Calculations on gaseous Sb(NHMe)3 (name: tris(methylamido)antimony) with G0W0@ωB97X-D3(BJ)//ωB97X-D3(BJ) (remark: not checked against measurements) yield a binding energy of occupied level 2 counted down from the HOMO, degenerate levels counted once of 8.5 eV, a binding energy of occupied level 3 counted down from the HOMO, degenerate levels counted once of 9.4 eV, a binding energy of occupied level 4 counted down from the HOMO, degenerate levels counted once of 10.2 eV, a binding energy of occupied level 5 counted down from the HOMO, degenerate levels counted once of 11.6 eV, a binding energy of occupied level 6 counted down from the HOMO, degenerate levels counted once of 12.2 eV and a binding energy of occupied level 7 counted down from the HOMO, degenerate levels counted once of 13.5 eV.

Calculations on Ru(acac)3 adsorbed on amorphous HfO2 with 6.7 OH per nm² (coverage 0.42 per nm², intact) with r2SCAN+rVV10 (remark: partly dissociated, with a bond stretched by over 18%; one small patch, and a learned potential made the glass) yield a sum of the net atomic Bader charges over the adsorbate of -0.11 e, an adsorption-induced vacuum level shift of -0.55 eV and an absolute Hirshfeld spin moment of the adsorbate of 0.98 Bohr magnetons.